Simulation summary

ferroelectric orthorhombic HfO2, hydrogen in an interstitial position paired with hafnium-site lanthanum, minimum-energy configuration at every charge state | DFT-r2SCAN (remark: not checked against measurements) | relaxation volume (charge 0): 15.1 Å³ | slope of the formation energy with tensile biaxial strain in the (001) plane (charge 0): -295 meV/% | slope of the formation energy with tensile strain under uniaxial stress along [100] (charge 0): -88 meV/%
4H-SiC, silicon-site vanadium paired with silicon-site boron, minimum-energy configuration at every charge state | DFT-r2SCAN (remark: not checked against measurements) | relaxation volume (charge 0): -4.4 Å³ | slope of the formation energy with tensile biaxial strain in the (001) plane (charge 0): 98 meV/% | slope of the formation energy with tensile strain under uniaxial stress along [100] (charge 0, minimum over orientations): 33 meV/% | slope of the formation energy with tensile strain under uniaxial stress along [100] (charge 0, maximum over orientations): 42 meV/%
c-BN, boron monovacancy paired with boron-site lanthanum, at the global minimum of its migration energy profile | DFT-r2SCAN (remark: not checked against measurements) | relaxation volume (charge -3, Fermi level at the valence band top): 25.8 Å³ | relaxation volume (charge -3, Fermi level at the conduction band bottom): 24.2 Å³
diamond cubic Si (space group Fd-3m), Au on Si's site next to In on Si's site, in its lowest form at each charge | DFT-HSE06 | relaxation volume (charge +1, Fermi level at the valence band top): 14.3 Å³ | relaxation volume (charge +1, Fermi level at the conduction band bottom): 11.5 Å³ | slope of the formation energy with tensile biaxial strain in the (001) plane (charge +1, Fermi level at the valence band top, minimum over orientations): -147 meV/% | slope of the formation energy with tensile biaxial strain in the (001) plane (charge +1, Fermi level at the valence band top, maximum over orientations): -92 meV/% | slope of the formation energy with tensile strain under uniaxial stress along [110] (charge +1, Fermi level at the valence band top, minimum over orientations): -129 meV/% | slope of the formation energy with tensile strain under uniaxial stress along [110] (charge +1, Fermi level at the valence band top, maximum over orientations): -9 meV/%
cubic Sc2O3, titanium in an interstitial position, at the global minimum of its migration energy profile | DFT-PBEsol (remark: not checked against measurements) | relaxation volume (charge +2, Fermi level at the valence band top): 11.0 Å³ | relaxation volume (charge +2, Fermi level at the conduction band bottom): 13.0 Å³
C-type Y2O3, yttrium-site calcium paired with yttrium-site calcium, minimum-energy configuration at every charge state | DD-r2SCAN (remark: the pair may not be bound; not checked against measurements) | relaxation volume (charge -2, Fermi level at the valence band top): 6.9 Å³ | relaxation volume (charge -2, Fermi level at the conduction band bottom): -2.5 Å³ | slope of the formation energy with tensile biaxial strain in the (001) plane (charge -2, Fermi level at the valence band top, minimum over orientations): -71 meV/% | slope of the formation energy with tensile biaxial strain in the (001) plane (charge -2, Fermi level at the valence band top, maximum over orientations): -65 meV/% | slope of the formation energy with tensile strain under uniaxial stress along [110] (charge -2, Fermi level at the valence band top, minimum over orientations): -33 meV/% | slope of the formation energy with tensile strain under uniaxial stress along [110] (charge -2, Fermi level at the valence band top, maximum over orientations): -21 meV/%
HfSiO4 (space group I41/amd), hafnium-site titanium paired with oxygen-site nitrogen, minimum-energy configuration at every charge state | DD-r2SCAN (remark: not checked against measurements) | relaxation volume (charge +1, Fermi level at the valence band top): -3.6 Å³ | relaxation volume (charge +1, Fermi level at the conduction band bottom): 0.3 Å³ | slope of the formation energy with tensile biaxial strain in the (001) plane (charge +1, Fermi level at the valence band top): 135 meV/% | slope of the formation energy with tensile strain under uniaxial stress along [100] (charge +1, Fermi level at the valence band top, minimum over orientations): 43 meV/% | slope of the formation energy with tensile strain under uniaxial stress along [100] (charge +1, Fermi level at the valence band top, maximum over orientations): 85 meV/%
zinc-blende GaAs (space group F-43m), As on Ga's site next to Zn on Ga's site, in its lowest form at each charge | DD-r2SCAN | relaxation volume (charge -1, Fermi level at the valence band top): 10.0 Å³ | relaxation volume (charge -1, Fermi level at the conduction band bottom): -8.2 Å³ | slope of the formation energy with tensile biaxial strain in the (001) plane (charge -1, Fermi level at the valence band top, minimum over orientations): -55 meV/% | slope of the formation energy with tensile biaxial strain in the (001) plane (charge -1, Fermi level at the valence band top, maximum over orientations): -51 meV/% | slope of the formation energy with tensile strain under uniaxial stress along [110] (charge -1, Fermi level at the valence band top, minimum over orientations): -42 meV/% | slope of the formation energy with tensile strain under uniaxial stress along [110] (charge -1, Fermi level at the valence band top, maximum over orientations): -8 meV/%
cassiterite (SnO2), tin-site calcium, minimum-energy configuration at every charge state | DFT-HSE06 (remark: not checked against measurements) | relaxation volume (charge 0): 12.9 Å³
cubic In2O3, indium-site molybdenum paired with indium-site magnesium, minimum-energy configuration at every charge state | DFT-r2SCAN (remark: not checked against measurements) | relaxation volume (charge +2, Fermi level at the valence band top): -6.0 Å³ | relaxation volume (charge +2, Fermi level at the conduction band bottom): 4.8 Å³ | slope of the formation energy with tensile biaxial strain in the (001) plane (charge +2, Fermi level at the valence band top, minimum over orientations): 53 meV/% | slope of the formation energy with tensile biaxial strain in the (001) plane (charge +2, Fermi level at the valence band top, maximum over orientations): 76 meV/% | slope of the formation energy with tensile strain under uniaxial stress along [110] (charge +2, Fermi level at the valence band top, minimum over orientations): 17 meV/% | slope of the formation energy with tensile strain under uniaxial stress along [110] (charge +2, Fermi level at the valence band top, maximum over orientations): 28 meV/%
Ti2AlN (space group P63/mmc), boron in an interstitial position, most favorable position, B surrounded by 3 Al and 6 Ti atoms | DFT-r2SCAN (remark: rough, from a coarse k-mesh) | relaxation volume: -0.9 Å³
C (space group Fd-3m), carbon interstitial paired with germanium on a lattice site, minimum-energy configuration at every charge state | DFT-HSE06 | relaxation volume (charge -1, Fermi level at the valence band top): 21.1 Å³ | relaxation volume (charge -1, Fermi level at the conduction band bottom): 20.2 Å³ | slope of the formation energy with tensile biaxial strain in the (001) plane (charge -1, Fermi level at the valence band top, minimum over orientations): -1303 meV/% | slope of the formation energy with tensile biaxial strain in the (001) plane (charge -1, Fermi level at the valence band top, maximum over orientations): -658 meV/% | slope of the formation energy with tensile strain under uniaxial stress along [110] (charge -1, Fermi level at the valence band top, minimum over orientations): -707 meV/% | slope of the formation energy with tensile strain under uniaxial stress along [110] (charge -1, Fermi level at the valence band top, maximum over orientations): -275 meV/%
RhSi (space group Pnma), bound P–vacancy pair, with the vacancy on the Si site,, P with 6 Rh and 2 Si neighbors | DFT-r2SCAN (remark: rough, from a coarse k-mesh) | relaxation volume: -0.1 Å³
GaN, gallium-site magnesium paired with gallium-site boron, minimum-energy configuration at every charge state | DFT-r2SCAN (remark: not checked against measurements) | relaxation volume (charge -1, Fermi level at the valence band top): -10.3 Å³ | relaxation volume (charge -1, Fermi level at the conduction band bottom): -16.0 Å³ | slope of the formation energy with tensile biaxial strain in the (001) plane (charge -1, Fermi level at the valence band top): 206 meV/% | slope of the formation energy with tensile strain under uniaxial stress along [100] (charge -1, Fermi level at the valence band top, minimum over orientations): 55 meV/% | slope of the formation energy with tensile strain under uniaxial stress along [100] (charge -1, Fermi level at the valence band top, maximum over orientations): 81 meV/%
beta-Ga2O3 (space group C2/m), Ca on Ga's site next to Mg on Ga's site, in its lowest form at each charge | DFT-HSE06 (remark: the pair may not be bound; not checked against measurements) | relaxation volume (charge -1, Fermi level at the valence band top): 17.1 Å³ | relaxation volume (charge -1, Fermi level at the conduction band bottom): 9.7 Å³
Ni2Al3 (space group P-3m1), interstitial N, another low site, N next to 4 Al, host Ni displaced off the lattice sites, 1.32 Å from the nearest ideal Ni site | DFT-r2SCAN (remark: rough, from a coarse k-mesh) | relaxation volume: 3.0 Å³
ZrSiO4 (space group I41/amd), F on O's site next to Y on Zr's site, in its lowest form at each charge | DD-r2SCAN (remark: not checked against measurements) | relaxation volume (charge 0): 8.0 Å³ | slope of the formation energy with tensile biaxial strain in the (001) plane (charge 0): -142 meV/% | slope of the formation energy with tensile strain under uniaxial stress along [100] (charge 0, minimum over orientations): -82 meV/% | slope of the formation energy with tensile strain under uniaxial stress along [100] (charge 0, maximum over orientations): -53 meV/%
InP, phosphorus-site oxygen paired with phosphorus-site carbon, minimum-energy configuration at every charge state | DFT-HSE06 | relaxation volume (charge 0): -33.4 Å³ | slope of the formation energy with tensile biaxial strain in the (001) plane (charge 0, minimum over orientations): 117 meV/% | slope of the formation energy with tensile biaxial strain in the (001) plane (charge 0, maximum over orientations): 143 meV/% | slope of the formation energy with tensile strain under uniaxial stress along [110] (charge 0, minimum over orientations): 21 meV/% | slope of the formation energy with tensile strain under uniaxial stress along [110] (charge 0, maximum over orientations): 97 meV/%
HfZrO4 (space group Pc), hafnium-site titanium paired with hafnium-site strontium, atomically ordered alloy, global-minimum geometry for each charge state q | DFT-HSE06 (remark: the pair may not be bound; not checked against measurements) | relaxation volume (charge -3, Fermi level at the valence band top): 15.6 Å³ | relaxation volume (charge -3, Fermi level at the conduction band bottom): 10.4 Å³
alpha-Ti (space group P63/mmc), Pt on Ti's site next to a vacancy of Ti, in the lowest form on its migration path | DFT-r2SCAN (remark: a rival form or path lies close; the same calculation in PBEsol missed its lab check) | relaxation volume: -10.6 Å³
theta-Al2O3, aluminum-site silicon paired with aluminum-site magnesium, minimum-energy configuration at every charge state | DFT-HSE06 (remark: not checked against measurements) | relaxation volume (charge 0): 3.1 Å³ | slope of the formation energy with tensile biaxial strain in the (001) plane (charge 0): -90 meV/% | slope of the formation energy with tensile strain under uniaxial stress along [100] (charge 0): -31 meV/%
sphalerite (ZnS), zinc monovacancy paired with zinc-site titanium, at the global minimum of its migration energy profile | DFT-PBEsol (remark: a rival form or path lies close; not checked against measurements) | relaxation volume (charge 0): -3.8 Å³
Nb3Al (space group Pm-3n), rearranged defect that began as C on Nb's site | DFT-r2SCAN (remark: the lattice has imaginary phonons in one or more functionals; a host atom left its site as it relaxed; may depend on the cell's size) | relaxation volume (216-site supercell): -6.1 Å³ | distance from the defect atom to the nearest Al atom: 2.02 Å | distance from the C defect atom to the center of the site where it began: 1.27 Å | Bader charge of the C defect atom: -2.08 e
rhombohedral LaAlO3 (space group R-3c), Ni on Al's site, in its lowest form at each charge | DFT-HSE06 (remark: rough, as the host's stress is far from linear; not checked against measurements) | relaxation volume (charge -1, Fermi level at the valence band top): 7.5 Å³ | relaxation volume (charge -1, Fermi level at the conduction band bottom): 9.0 Å³
wurtzite AlN (space group P63mc), Hf on Al's site next to Hf on Al's site, in its lowest form at each charge | DD-r2SCAN (remark: not checked against measurements) | relaxation volume (charge -1, Fermi level at the valence band top): 20.4 Å³ | relaxation volume (charge -1, Fermi level at the conduction band bottom): 13.4 Å³ | slope of the formation energy with tensile biaxial strain in the (001) plane (charge -1, Fermi level at the valence band top): -626 meV/% | slope of the formation energy with tensile strain under uniaxial stress along [100] (charge -1, Fermi level at the valence band top, minimum over orientations): -231 meV/% | slope of the formation energy with tensile strain under uniaxial stress along [100] (charge -1, Fermi level at the valence band top, maximum over orientations): -206 meV/%
cubic ZrN, zirconium monovacancy paired with zirconium-site platinum, at the global minimum of its migration energy profile | DFT-PBEsol (remark: not checked against measurements) | relaxation volume: 2.4 Å³
BAs (space group F-43m), Sc substituting for B at the (111) coherent twin boundary, rotation-type twin, total supercell charge 0 | r2SCAN (VASP) | relaxation volume (far from the fault): 18.8 Å³
β-Si3N4 (space group P63/m), interstitial Fe, in its lowest form at each charge | DFT-r2SCAN (remark: not checked against measurements) | relaxation volume (charge +1, Fermi level at the valence band top): 1.8 Å³ | relaxation volume (charge +1, Fermi level at the conduction band bottom): 4.1 Å³
ZnSe, selenium-site chlorine, minimum-energy configuration at every charge state | DD-r2SCAN (remark: not checked against measurements) | relaxation volume (charge +1, Fermi level at the valence band top): 5.0 Å³ | relaxation volume (charge +1, Fermi level at the conduction band bottom): 16.2 Å³ | slope of the formation energy with tensile biaxial strain in the (001) plane (charge +1, Fermi level at the valence band top): -17 meV/% | slope of the formation energy with tensile strain under uniaxial stress along [110] (charge +1, Fermi level at the valence band top): -9 meV/%
hexagonal GeO2, chromium in an interstitial position, at the global minimum of its migration energy profile | DFT-HSE06 (remark: a rival form or path lies close; not checked against measurements) | relaxation volume (charge +3, Fermi level at the valence band top): -10.2 Å³ | relaxation volume (charge +3, Fermi level at the conduction band bottom): 16.7 Å³
monoclinic ZrO2 (space group P21/c), Mg on Zr's site next to Y on Zr's site, in its lowest form at each charge | DFT-HSE06 (remark: not checked against measurements) | relaxation volume (charge 0): 5.6 Å³